Simulation summary

Compound, Symmetry, Theory, Imaginary part of the interband dielectric function at 0.5 eV, Imaginary part of the interband dielectric function at 0.75 eV, Imaginary part of the interband dielectric function at 1 eV, Imaginary part of the interband dielectric function at 1.25 eV, Imaginary part of the interband dielectric function at 1.5 eV, Imaginary part of the interband dielectric function at 2 eV
Ni2AuZn3, P4/mmm, r2SCAN, 77, 34, 20, 17, 16, 10